Calculated properties

Zn3S2Se (space group Cmc21, orthorhombic) / GW (G0W0@r2SCAN) / theoretical band gap 3.31 eV
AlInSbBi (space group Pmm2, orthorhombic) / DFT (LDA) / theoretical band gap 0.00 eV